Al2S3 [C2/m], -3% biaxial strain in the (001) plane | rVV10 | strain-induced change in total energy 16.39 meV atom⁻¹ | average in-plane stress (tensile positive) -4.036 GPa